With DD-RSH-CAM, we obtain for substitutional platinum on the aluminum site in alpha-aluminum(III) oxide (space group R$\bar{3}$c) an emission linewidth at room temperature for hole capture by the 0 charge state of 0.90 eV.

With DD-RSH-CAM, we obtain for Ag on Ga's site in ZnInGaO4 (space group R3m) an emission linewidth at room temperature for hole capture by the -1 charge state of 0.64 eV.

With HSE06, we obtain for substitutional boron on the aluminum site in magnesium aluminium oxide spinel a FWHM at room temperature of the luminescence from electron capture by a centre of charge +1 of 0.80 eV.

With DD-RSH-CAM, we obtain for substitutional germanium on the magnesium site in rutile magnesium difluoride (space group P4$_2$/mnm) an emission linewidth at room temperature for hole capture by the -1 charge state of 0.90 eV.

Calculations on substitutional phosphorus on the fluorine site in CaF$_2$ (calcium difluoride) (space group Fm$\bar{3}$m) with HSE06 yield a FWHM at room temperature of the luminescence from electron capture by a centre of charge +2 of 1.09 eV.

With DD-RSH-CAM, we obtain for substitutional cobalt on the aluminum site in YAl$_3$N$_4$ (space group Cm) (alloy with ordered site occupancy, 2a crystallographic site with 4 adjacent nitrogen atoms, 1.96 Å away on average) (remark: this method missed its lab check on levels) a FWHM at room temperature of the luminescence from electron capture by a centre of charge 0 of 0.62 eV.

Calculations on Cr on In's site in In3AlAs4 (space group P-43m) (an ordered alloy) with HSE06 (remark: this method missed its lab check on levels) yield an emission linewidth at room temperature for hole capture by the -1 charge state of 0.24 eV.

Calculations on a substitutional iron impurity in cubic diamond (carbon) with HSE06 (remark: this method missed its lab check on levels) yield an emission linewidth at room temperature for hole capture by the -1 charge state of 0.42 eV.

With DD-RSH-CAM, we obtain for substitutional tin on the tellurium site in 2H-molybdenum(IV) telluride (space group P6$_3$/mmc) (remark: a charge may not be stable) an emission linewidth at room temperature for hole capture by the -1 charge state of 0.29 eV.

Calculations on substitutional chromium on the titanium site in rutile titanium(IV) oxide with DD-RSH-CAM (remark: this method missed its lab check on levels) yield a FWHM at room temperature of the luminescence from electron capture by a centre of charge 0 of 0.72 eV.

Calculations on substitutional zirconium on the germanium site in rutile germanium(IV) oxide (space group P4$_2$/mnm) with DD-RSH-CAM yield a FWHM at room temperature of the luminescence from electron capture by a centre of charge +1 of 0.79 eV.

Calculations on interstitial Cl in ScAl7N8 (space group Cm) (an ordered alloy) with DD-RSH-CAM (remark: a lower state may be missing; not converged with the cell's size; this method missed its lab check on levels) yield an emission linewidth at room temperature for hole capture by the -1 charge state of 0.71 eV.

With HSE06, we obtain for substitutional cadmium on the carbon site in 4H-carborundum (space group P6$_3$mc) (site 2b, first coordination shell 4 × Si, average site–Si distance 1.88 Å) a FWHM at room temperature of the luminescence from electron capture by a centre of charge +2 of 0.34 eV.

With DD-RSH-CAM, we obtain for substitutional lithium on the yttrium site in cubic yttrium sesquioxide (space group Ia$\bar{3}$) (site 8a, first coordination shell 6 × O, average site–O distance 2.28 Å) a FWHM at room temperature of the luminescence from electron capture by a centre of charge -1 of 0.72 eV.

Calculations on interstitial Zn in tetragonal PbTiO3 (space group P4mm) with HSE06 (remark: a lower state may be missing; this method missed its lab check on levels) yield an emission linewidth at room temperature for hole capture by the +1 charge state of 0.67 eV.

With DD-RSH-CAM, we obtain for B on N's site in Si2CN4 (space group Aea2) (on the 8b site with 1 C neighbours at a mean 1.21 Å) an emission linewidth at room temperature for hole capture by the 0 charge state of 1.03 eV.